{"formula": "ScPd₆Ga", "sg": "No. 65", "case": "(221) surface plane", "xc": "r2SCAN", "r²SCAN adsorption energy of H [eV]": -0.75, "r²SCAN adsorption energy of O [eV]": -0.04, "E_ads(H) − E_ads(O) (r2SCAN) [eV]": -0.71}
{"formula": "CuNi9O10", "sg": "P-1", "case": "(120) surface", "xc": "r2SCAN", "r²SCAN adsorption energy of H [eV]": 0.01}